* La2Ni2In in No. 127: r²SCAN r.m.s. velocity on the Fermi surface 4.03 10⁵ m/s
* Mo2SbS2 in No. 11: r²SCAN r.m.s. velocity on the Fermi surface 3.74 10⁵ m/s, a-axis plasma frequency 1.40 eV, b-axis plasma frequency 4.02 eV, intraband plasma frequency for c-axis polarisation 1.69 eV
* CaHf3N4 in No. 194: r²SCAN r.m.s. velocity on the Fermi surface 7.02 10⁵ m/s, a-axis plasma frequency 5.02 eV, b-axis plasma frequency 5.02 eV, intraband plasma frequency for c-axis polarisation 3.77 eV
* Ca2AuZn3 in No. 8: r²SCAN r.m.s. velocity on the Fermi surface 5.21 10⁵ m/s, a-axis plasma frequency 3.93 eV, b-axis plasma frequency 4.99 eV, intraband plasma frequency for c-axis polarisation 3.82 eV
* Rh2TiSn in I4/mmm: r²SCAN r.m.s. velocity on the Fermi surface 3.30 10⁵ m/s, a-axis plasma frequency 1.80 eV, b-axis plasma frequency 1.80 eV, intraband plasma frequency for c-axis polarisation 3.82 eV
* Mg2Pd3In in No. 166: r²SCAN r.m.s. velocity on the Fermi surface 7.25 10⁵ m/s, a-axis plasma frequency 4.10 eV, b-axis plasma frequency 4.10 eV, intraband plasma frequency for c-axis polarisation 5.98 eV
* AcNi2Sn2 in No. 70: r²SCAN r.m.s. velocity on the Fermi surface 3.47 10⁵ m/s, intermediate plasma frequency ωp normalized to the smallest ωp 1.06
* Sc3Te2S2 in No. 12: r²SCAN r.m.s. velocity on the Fermi surface 4.90 10⁵ m/s, a-axis plasma frequency 2.16 eV, b-axis plasma frequency 3.56 eV, intraband plasma frequency for c-axis polarisation 2.38 eV
* InNb2O6 in C2/m: r²SCAN r.m.s. velocity on the Fermi surface 1.88 10⁵ m/s, a-axis plasma frequency 1.08 eV, b-axis plasma frequency 2.00 eV, intraband plasma frequency for c-axis polarisation 1.46 eV
* SrNiSn in No. 62: r²SCAN r.m.s. velocity on the Fermi surface 3.99 10⁵ m/s
* CsMo6Se7 in R-3: r²SCAN r.m.s. velocity on the Fermi surface 1.28 10⁵ m/s, a-axis plasma frequency 1.05 eV, b-axis plasma frequency 1.05 eV, intraband plasma frequency for c-axis polarisation 0.38 eV
* Nb3Ni in Pm-3n: r²SCAN r.m.s. velocity on the Fermi surface 2.66 10⁵ m/s, a-axis plasma frequency 3.19 eV, b-axis plasma frequency 3.19 eV, intraband plasma frequency for c-axis polarisation 3.19 eV
* Au2InGa2 in No. 194: r²SCAN r.m.s. velocity on the Fermi surface 9.93 10⁵ m/s, a-axis plasma frequency 7.20 eV, b-axis plasma frequency 7.20 eV, intraband plasma frequency for c-axis polarisation 4.52 eV
* osmium digermanide in No. 12: r²SCAN r.m.s. velocity on the Fermi surface 2.00 10⁵ m/s, a-axis plasma frequency 0.74 eV, b-axis plasma frequency 0.64 eV, intraband plasma frequency for c-axis polarisation 1.06 eV
* Ta2Rh3Ge in No. 194: r²SCAN r.m.s. velocity on the Fermi surface 3.32 10⁵ m/s, a-axis plasma frequency 3.26 eV, b-axis plasma frequency 3.26 eV, intraband plasma frequency for c-axis polarisation 3.70 eV
* Zr2NiGa3 in No. 8: r²SCAN r.m.s. velocity on the Fermi surface 3.90 10⁵ m/s, a-axis plasma frequency 3.27 eV, b-axis plasma frequency 2.99 eV, intraband plasma frequency for c-axis polarisation 2.98 eV